Computed values

Within DFT-r2SCAN, Cs₂RhF₇ (Fmmm, No. 69) is found to have a largest atomic magnetic moment of 0.77 Bohr magnetons, a μ_0M_s of 0.00 T and an unsigned degree of spin polarisation at EF of 5 %. Within r²SCAN+U, Li₂FeO₃ (C2/c, No. 15) is found to have a formation energy of -1.85 eV per atom.